Calculated properties

optB88-vdW gives NaLi3Ca4Tl4Sn4 in P-43m (remark: doubtful: it includes the strain energy of another functional's geometry) an energy of formation of -0.46 eV/atom.